Computed values

spinel nickel germanate by r²SCAN → max. atomic moment 1.65 μB, saturation magnetisation μ_0M_s 0.00 T, E(lowest non-FM order) − E(FM) -5 meV per magnetic atom [measured: ordered moment 2.2 μB (cubic, for Ni, 4.2 K)]